W(110) (clean surface), C atom (bonded to 3 H and Si; one of 5 alike) of intact adsorbed SiMe3(NHSiMe3), coverage 0.88 per nm² by r2SCAN ΔSCF on r2SCAN+rVV10 geometries (remark: not checked against measurements; at best metastable, as a reacted form is lower; the hole is probably overscreened in this small cell; a charge-transfer final state, so the main line may lie higher) → core-level C 1s binding-energy shift (relative to C bonded to 3 H and Si in gaseous SiMe3(NHSiMe3), after adding the adsorbate-free surface's work function) 0.35 eV, final-state (screening) part of the C 1s shift (relative to C bonded to 3 H and Si in gaseous SiMe3(NHSiMe3), after adding the adsorbate-free surface's work function) -1.36 eV
the reaction CH3CO* → CH3C* + O* on Co/Si-terminated CoSi2(110) by optB88-vdW//rev-vdW-DF2 (remark: not checked against measurements) → reaction energy with each species adsorbed separately -1.16 eV
polar orthorhombic (Pca21) HfO2 with Ta on 6.25% of the cation sites and N on 3.12% of the anion sites, stress-free, one quasi-random Hf30Ta2O62N2 cell, uniform polarization reversal with oxygen crossing the cation planes, through Pbcm by HSE06 on r2SCAN+rVV10 geometries → calculated E$_{g}$ (at the transition state) 5.0 eV
barium niobium oxide (Ba$_{2}$Nb$_{5}$O$_{9}$) in P4/mmm, No. 123, r2SCAN structure by r2SCAN + SOC → ballistic-limit conductance per cross-sectional area, current crossing the (001) plane 0.0723 ×10¹⁵ S/m², ballistic-limit conductance per cross-sectional area, current crossing the (100) plane 0.316 ×10¹⁵ S/m², ballistic-limit conductance per cross-sectional area, current crossing the (110) plane 0.291 ×10¹⁵ S/m², ballistic-limit conductance per cross-sectional area, current crossing the (101) plane 0.299 ×10¹⁵ S/m², ballistic-limit conductance per cross-sectional area, current crossing the (111) plane 0.284 ×10¹⁵ S/m²
bare C54-TiSi2(001), (cyclopentadienyl)tris(dimethylamido)hafnium adsorbed, 1.57 nm² cell by r2SCAN+rVV10 (remark: the adsorbed molecule has a nearly broken bond; the slab has a lower form) → difference in cell dipole moment, after minus before adsorption (positive if its positive end points outward) 0.40 e Å, work function change upon adsorption -0.49 eV, ZPE correction to the adsorption energy 0.03 eV, entropy of adsorption in the harmonic approximation at 250 °C and 1 bar -271 J/(mol K)
gas-phase reaction AlH2 → AlH + H by a collision-limit estimate on ωB97M(2)//PBE0-D3(BJ) (remark: not checked against measurements) → log10 of the upper limit to the high-pressure-limit rate constant (s⁻¹) at 200 °C -6.6, log10 of the upper limit to the high-pressure-limit rate constant (s⁻¹) at 300 °C -2.8, log10 of the upper limit to the high-pressure-limit rate constant (s⁻¹) at 400 °C -0.1
InF$_{3}$(01$\bar{1}$2) surface, ligand transfer F* + BCl3 → Cl* + BFCl2, which hands Cl to a top In atom (originally bonded to 6 F), 1.17 nm² cell by r2SCAN+rVV10 (remark: not checked against measurements) → energy of adsorption before the reaction step (negative if bound) -1.15 eV, E$_{rxn}$, isolated reactants to isolated products -0.92 eV, reaction energy with products still adsorbed, relative to the separated reactants -1.25 eV, energy change on desorption of the gaseous product 0.33 eV
zinc-blende Si$_{0.5}$Ge$_{0.5}$, interstitial iron atom, an ordered alloy, charge 0, spin 1, about Td symmetry, nucleus: Si with 4 Ge at 2.39 to 2.40 Å, 4.61 Å from the atom with the most spin, mean of 12 alike by PBEsol on HSE06 geometries → spin density integrated over the atom's Voronoi cell 0.005 electrons
4H-silicon carbide, $\mathrm{V_{Si}}$-mediated $\mathrm{Ga_{Si}}$ diffusion, path: the lowest for long-range travel within one plane, charge -1 by DFT-PBEsol (remark: a rival form or path lies close; the pair may not be bound; not checked against measurements) → migration volume ΔV$_{m}$ = ∂E$_{m}$/∂P 10.2 Å³
Al$_{3}$Sc (scandium trialuminide) in Pm$\bar{3}$m, No. 221, L12 structure, in shear on (111) along [11-2], other stresses relaxed by DFT-r2SCAN → true (Cauchy) shear stress when sheared by 21% 7.26 GPa, true (Cauchy) shear stress when sheared by 22.8% 7.10 GPa, true (Cauchy) shear stress when sheared by 24.5% 6.54 GPa
La-doped polar orthorhombic ZrO$_{2}$ (Pca2₁) with La on 6.25% of cation sites and charge-compensating vacancies on 1.56% of O sites, (001) film at 0% biaxial strain, one quasi-random Zr30La2O63 cell, single domain, axis 1 the long one and 3 along the polarization as counted from fluorite by DFT-PBEsol (remark: not checked against measurements) → d$_{33}$,f along the film normal -4.69 pm/V
single gas-phase pair of neutral Cu and Mo atoms, lowest electronic state found, spin-unrestricted by scalar-relativistic r2SCAN → expectation value of the total spin-squared operator S² at r = 2.2 Å 8.84
the gas-phase dissociation SiH2(OEt)⁻ → SiH(OEt) + H⁻ by ωB97M-V//ωB97X-D3(BJ) (remark: not checked against measurements) → dissociation energy at 0 K 2.80 eV
Cl substituting for Si at the coincidence interface of Si-terminated CoSi2(111) with bcc Ta(110), substituting on the most compressed Si site, one solute atom per 1.22 nm², matched at 5:8 surface cells, rotated by 24.7°, Ta strained by 0.5% and -1.5% by DFT-r2SCAN (remark: not checked against measurements; an idealized interface, with no sites tried inside the Ta) → ΔE$_{seg}$ from a substitutional site in bulk CoSi$_{2}$ (negative = attractive) 0.24 eV
Re2Al in I4/mmm, Re vacancy by r2SCAN + transition-state theory with an assumed prefactor (remark: this method missed its lab check on diffusion in compounds; the path's top is no true saddle, so the barrier is a little low) → base-10 logarithm of the point-defect diffusivity (cm²/s) at 300 °C for migration within the basal plane -21.1
bare Ru(0001) versus methylated amorphous SiO2 (a model of SiOCH), with 2.8 Si-CH3 and 1.4 OH per nm², initial uptake of tricarbonyl(2,3-dimethylbutadiene)ruthenium after the inhibitor acetylacetone (enol) (100 Pa; a layer with a one-molecule gap in each cell wherever it stays), precursor at 10 Pa by transition-state theory on r2SCAN+rVV10 (no better than guessing on published processes) (remark: this method missed its lab check on sticking probabilities; first steps on ideal surfaces, not a film's selectivity; one patch of a glass that a learned potential made; the slab may have a lower form; this approach missed its lab check on selectivity; uptake on Ru(0001) may be too high; uptake on SiOCH may be too low) → log10 of the relative uptake rate on Ru(0001) versus SiOCH at 150 °C 13.3
W(NtBu)2(NMe2)2 adsorbed on bare Si(100), with buckled dimers (p(2×2)), coverage 0.42 per nm², intact by r2SCAN+rVV10 (remark: the gap nearly closes, so it's sensitive to the cell and method; some Bader basins are ill defined) → adsorbate net charge from Bader analysis -1.31 e
Rh (rhodium metal) in Fm$\bar{3}$m, No. 225, random distribution of P on the Rh sublattice, 5.8 per 100 lattice sites by LDA on PBEsol geometries → g(E$_{F}$), electronic density of states per atom at the Fermi level 1.2 states/(eV atom)
CHCC adsorbed on Si/Ti-terminated Ti5Si3(0001) by r2SCAN+rVV10//rev-vdW-DF2 (remark: the same calculation in rev-vdW-DF2 missed its lab check; run without spin, with rev-vdW-DF2's change with spin added; the program warned about an electronic state) → formation energy (reference species: CH$_{4}$(g), H$_{2}$(g)) 3.07 eV
Ge:P (Fd-3m, [P] = 6.8×10²⁰ cm⁻³, 1.56% of Ge sites), periodic array of neutral dopants, at the undoped r2SCAN lattice, no spin-orbit coupling, conduction band edge taken at L by DFT-r2SCAN (remark: the same calculation in HSE06 missed its lab check; the sampled k-points may miss some valleys) → blue shift of the absorption edge of the undoped host at the same electron concentration in jellium 0.498 eV, conductivity effective mass of the undoped host with an equal electron concentration in jellium 0.167 m₀, unscreened free-carrier plasma energy of the undoped crystal with as many electrons and a uniform neutralising background 2.38 eV
gaseous SiMe(OiPr), name: isopropoxo(methyl)silicon by ωB97M-V//ωB97X-D3(BJ) (remark: not checked against measurements) → ionization energy (adiabatic) 7.75 eV
a-InGaZnO (In:Ga:Zn = 3:1:2), O atom (bonded to 3 In and 1 Ga; 3.83 Å from the defect) at interstitial H (charge +1; as a hydroxyl; nearest metals Zn at 2.3 Å, Ga at 2.4 Å, Zn at 2.7 Å, In at 2.8 Å and Ga at 2.9 Å) by LAK on r2SCAN geometries (remark: such values missed their lab check; a learned potential made the glass; the sign means little, as η is near 1) → ¹⁷O C_Q -3.28 MHz
the aqueous conversion of [TiF(H2O)5]³⁺ (octahedral, singlet) to [TiF(H2O)7]³⁺ (dodecahedral, singlet), balanced by liquid water by ωB97M-V/SMD//B3LYP-D4 with no outer waters (remark: not checked against measurements) → ΔG°(25 °C) 23.1 kJ/mol
gas-phase reaction Rh(hfac)(chd) → Rh(hfac) + chd, chd: 1,3-cyclohexadiene, hfac: hexafluoroacetylacetonato by a collision-limit estimate on ωB97M(2)//PBE0-D3(BJ) (remark: not checked against measurements; a ground state's spin is unsure) → log10 of the upper limit to the high-pressure-limit rate constant (s⁻¹) at 200 °C -18.5, log10 of the upper limit to the high-pressure-limit rate constant (s⁻¹) at 300 °C -11.6, log10 of the upper limit to the high-pressure-limit rate constant (s⁻¹) at 400 °C -6.8